Calculated properties

formula  symmetry  functional  remark  result
Y3In3TiS8  R-3m  r2SCAN+rVV10  -  N(E_F) 0.020 per eV per atom
YHoN₂  R-3m, rhombohedral  r2SCAN meta-GGA  4f levels left out  computed smallest direct gap 0.90 eV
Au₁₇Sr₂  R-3m, rhombohedral  r2SCAN meta-GGA  -  spectral reflectance R(λ) at 450 nm 45 %; spectral reflectance R(λ) at 550 nm 57 %; spectral reflectance R(λ) at 633 nm 74 %; spectral reflectance R(λ) at 650 nm 75 %
Mg8In2Ga  Immm  r2SCAN meta-GGA  -  principal EFG component V_zz at the In site -2.13 ×10²¹ V/m²; η of the EFG at In 0.40; size of the In NMR quadrupolar coupling C_Q 39.8 MHz; highest pure quadrupole resonance frequency of indium 6.55 MHz; principal EFG component V_zz at the Ga site 4.30 ×10²¹ V/m²; η of the EFG at Ga 0.92
Al₂Pd₄LaCa  P-6m2, hexagonal  r2SCAN meta-GGA  -  ħω_p 5.02 eV; RMS Fermi velocity 6.35 ×10⁵ m/s; ρ_0 × λ 13.2 ×10⁻¹⁶ Ω m²; lowest Drude plasma frequency 4.36 eV; ω_p,max 5.32 eV; ρλ along the most favorable axis 11.8 ×10⁻¹⁶ Ω m²
Bi₄AuPt  P2₁/c, monoclinic  r2SCAN+rVV10  -  V/N 26.6 Å³ per atom
Sn₄Cu₉Ba  I4/mcm, tetragonal  r2SCAN meta-GGA  -  Ba 5d projected DOS at the Fermi level (states/eV per Ba atom) 0.37; Cu 3d projected DOS at the Fermi level (states/eV per Cu atom) 0.052; Sn 5s projected DOS at the Fermi level (states/eV per Sn atom) 0.019; Sn 5p projected DOS at the Fermi level (states/eV per Sn atom) 0.22
ZnNi₄Co  P4/mmm, tetragonal  r2SCAN meta-GGA  -  V/N 10.9 Å³ per atom